- AgMo₃ in Cmmm: DFT-HSE06 (remark: doubtful: it includes the strain energy of another functional's geometry) ΔHf 0.3 eV per atom
- Al₂NP in R3m, neutral aluminum monovacancy (4-fold site), 52 atoms per supercell: HSE06+D3(BJ) (remark: doubtful: a hybrid seldom loses a moment, so this one has probably kept a false state from its start) computed widest band gap in the vicinity of the Fermi level 0.407 eV, computed energy of the lowest unoccupied state relative to the highest occupied state 0.000 eV, total spin magnetic moment of the cell 0.015 Bohr magnetons, maximum local spin moment 0.003 Bohr magnetons
- Bi₃Ga₃Sc₁₀ in P6̄2m, neutral bismuth monovacancy, 32-atom supercell, referenced to the pure elements: DFT-PBEsol defect formation enthalpy ΔHf 3.2 eV
- ordered Sr₀.₅Ca₀.₅Ge₂O₅ in P1: DFT-PBEsol cell volume per atom 12 Å3/atom
- C₂MoTa₃ in P3m1, neutral molybdenum on the tantalum site (site 1 of 3), 24 atoms per supercell: MS0 DOS near EF (about ±0.4 eV) 0.355 states/eV per atom
- Ge₃OZr₅ in P6₃/mcm: rMS-RPBEl DOS near EF (about ±0.4 eV) 0.426 states/eV per atom
- A15 niobium-three-tin in Pm3̄n: rVV10 DOS near EF (about ±0.4 eV) 1.183 states/eV per atom
- ZnMoF6 in R-3, (11-20) surface, 10.4 Å film: DFT-PBEsol work function Φ 5.6 eV
- GeSi₁₀Sn in P3m1, arsenic on the silicon site (site 9 of 10), 1 of 40 replaced: DFT-PBEsol ΔE_sub 0.5 eV
- MgCd3S2Se2 in R3m, Ag substituting for Mg, 1 in 4: DFT-HSE06 computed widest band gap in the vicinity of the Fermi level 1.666 eV, computed energy of the lowest unoccupied state relative to the highest occupied state 0.000 eV, maximum local spin moment 0.252 Bohr magnetons
- L12 Au₃Cu, germanium on the gold site, 1 of 24 replaced: DFT-PBEsol ΔE_sub 0.3 eV
- B₂CRh₂Th in I4/mmm, (100) surface, 7.7 Å thin film: DFT-r2SCAN DOS near EF (about ±0.2 eV) 0.358 states/eV per atom
- K2TlBr3 in Immm, (001) surface, 7.0 Å film: DFT (LDA) VBM depth below vacuum 5.1 eV
- K₂P₃ in Fddd: DFT-HSE06 computed widest band gap in the vicinity of the Fermi level 1.715 eV, computed energy of the lowest unoccupied state relative to the highest occupied state 1.715 eV
- PbSn₅Te₆ in C2/m, (010) surface, 13.4 Å thin film: DFT-HSE06 CBM depth below vacuum 4.0 eV
- Ba₂O₆SeSr in Fm3̄m, (110) surface, 8.8 Å thin film: DFT-HSE06 surface formation energy 1.2 J/m2